First-principles data

Task: estimate the r²SCAN+rVV10, calibrated result for Sn2Te5 [C2/m].
Answer: δ_IS(¹¹⁹Sn) 3.03 mm/s

Q: What does r²SCAN+rVV10, calibrated give for Tb3CuSnSe7 [P63]?
A: The δ_IS(¹¹⁹Sn) is 1.64 mm/s.

Q: What does r²SCAN+rVV10, calibrated give for SnSb3 [R-3m] (element: Sn)?
A: The δ_IS(¹¹⁹Sn) is 2.61 mm/s.

Q: What does r²SCAN+rVV10, calibrated give for Rb2SnAs2O6 [R-3m]?
A: The δ_IS(¹¹⁹Sn) is 0.18 mm/s.